DFT-HSE06 gives a zirconium atom occupying an indium lattice site paired with the fluorine interstitial (Zr_In–F_i) in bixbyite indium sesquioxide (Ia-3, cubic) (charge +1, spin 1/2, on the In site with 6 O at a mean 2.19 Å, about C1 symmetry, nucleus: In with 6 O at 2.11 to 2.24 Å, 4.62 Å from the atom with the most spin) (remark: a lower, rearranged state exists) a ¹¹⁵In nuclear quadrupole coupling constant of 106 MHz, an EFG asymmetry (V_xx − V_yy)/V_zz of 0.83, a Voronoi atomic spin population ρ of 0.000 electrons, an integrated s spin density inside the atomic PAW sphere of -0.001 electrons and an integrated d spin density inside the atomic PAW sphere of 0.001 electrons.